Simulation summary

compound	symmetry	functional	result	observed
CrMgO3	#2	r2SCAN+U	mass density 4.21 g cm⁻³; energy relative to competing phases 68 meV/atom	-
FeOs	#221	DFT-r2SCAN	mass density 15.78 g cm⁻³; energy relative to competing phases 135 meV/atom; crystal binding energy relative to isolated atoms 6.26 eV/atom; total DOS at the Fermi energy 0.76 per eV per atom	-
HfMn	#221	DFT-r2SCAN	mass density 10.86 g cm⁻³; energy relative to competing phases 142 meV/atom; crystal binding energy relative to isolated atoms 4.80 eV/atom; total DOS at the Fermi energy 1.65 per eV per atom	-
Cu2PdBr6	P-3	DFT-r2SCAN	mass density 4.84 g cm⁻³; energy relative to competing phases 59 meV/atom; crystal binding energy relative to isolated atoms 2.58 eV/atom	-
FeCl2	I-42d	r2SCAN+U	mass density 2.60 g cm⁻³	FeCl2 (lawrencite, R-3m): density = 3.16 g/cm³ (specific gravity)
ClFeHO	#186	r2SCAN+rVV10	mass density 3.54 g cm⁻³; energy relative to competing phases 47 meV/atom; crystal binding energy relative to isolated atoms 4.02 eV/atom	-
beta-vanadium oxysulfate	-	r2SCAN+U	mass density 3.29 g cm⁻³; energy relative to competing phases -22 meV/atom	VO(SO4) (α, P4/n): density = 3.36 g/cm³ (powder, X-ray density)
Co4InTi2Tl	#166	DFT-r2SCAN	mass density 9.47 g cm⁻³; energy relative to competing phases 114 meV/atom; crystal binding energy relative to isolated atoms 4.22 eV/atom; total DOS at the Fermi energy 0.34 per eV per atom	-
thallium hafnium chloride	#225	r2SCAN+rVV10	mass density 5.49 g cm⁻³; energy relative to competing phases -91 meV/atom; crystal binding energy relative to isolated atoms 3.98 eV/atom	density = 5.25 g/cm³
EuGa2	Cmmm	DFT-r2SCAN	mass density 7.23 g cm⁻³; energy relative to competing phases 18 meV/atom; crystal binding energy relative to isolated atoms 3.24 eV/atom; total DOS at the Fermi energy 0.34 per eV per atom	-
GdB5O9	P1	DFT-r2SCAN	mass density 4.80 g cm⁻³; crystal binding energy relative to isolated atoms 6.81 eV/atom	-
GaILu	#164	r2SCAN+rVV10	mass density 7.55 g cm⁻³; energy relative to competing phases -21 meV/atom; crystal binding energy relative to isolated atoms 4.11 eV/atom; total DOS at the Fermi energy 0.18 per eV per atom	-